Computed values

| compound | symmetry | system | theory | remark | theoretical E_gap [eV] |
|---|---|---|---|---|---|
| C5H5NTe3 | #2 | +1.2% biaxial strain in the (001) plane | HISS | - | 0.97 |
| ordered Ba0.75Sr0.25Mg | #123 | -1.5% uniaxial strain along [001] | HSE06 hybrid DFT | - | 0.00 |
| Cs2LiRhF6 | #164 | -1% uniaxial strain along [11-20] | HSE06 hybrid DFT | - | 4.80 |
| W2MnTe4Se2 | P3m1 | - | rVV10 | not the ground state | 0.00 |